Calculated properties

compound	symmetry	case	method	remark	result
FeMn2S4	Cm	-	HSE06	doubtful: the average over energy may be far from the value at the Fermi level itself, and can even change the other way	density of states within about 0.4 eV of the Fermi level 0.177 states/eV per atom
(1 0 0) CoVO4 surface	C2/m	11.0 Å film	BEEF-vdW	doubtful: it includes the strain energy of another functional's geometry	surface energy 0.9 J/m2
Zn2Hg2SeTe2S	P1	-	SevenNet-l3i5+D3(BJ) (machine-learned potential)	-	energy of mixing from Zn4SeTe2S and Hg4SeTe2S in the Cm structure 7.018 meV/atom
Mg6W3O14N	Cm	middle pair	PET-OMat-S (machine-learned potential)	-	interaction energy of the pair (negative for attraction) -0.388 eV